First-principles data

[r2SCAN] tetragonal W₂B [I4/mcm], neutral missing W atom (v_W), W-rich environment, 24 atoms per supercell: formation energy = 2.6 eV
[HSE06] K4ZnAsP [R3m]: computed widest gap near the Fermi level = 1.626 eV, computed gap between filled and empty levels = 1.626 eV